First-principles data

We ran r²SCAN on inverse spinel magnesium gallate in Imma and found that its B/G is 1.94, its longitudinal sound velocity is 7.87 km s⁻¹, its speed of sound (transverse waves) is 4.35 km s⁻¹, its average sound velocity is 4.85 km s⁻¹, its θ_Debye is 668 K and its κL,min is 2.0 W/mK.